DFT results

We ran r2SCAN ΔSCF on a Hf atom (bonded to 1 H at 1.99 Å and 6 O at 2.04 to 2.39 Å; bonded to the added H; 2.7 Å into the orthorhombic Hf0.5Zr0.5O2 from the electrode's outer plane that the polarization points towards) at H on O's site (1.9 Å into the orthorhombic Hf0.5Zr0.5O2 from the electrode's outer plane that the polarization points towards) in a stack of TiN(111)–orthorhombic Hf₀.₅Zr₀.₅O₂–TiN(111) sandwich structure with its oxygen content raised by 5.6 atoms/nm² (remark: atoms' shifts narrowly missed their lab check; one small model of the interface; the oxide has a head-to-head domain wall; a final state screened by an electron from the metal, up to 1 eV under the poorly screened one; the oxide's binding energies are probably too high) and found that its difference of the Hf 4f binding energy from that of gaseous HfF4 (the solid's counted from the Fermi level, and the gas's from the vacuum level) is -9.24 eV.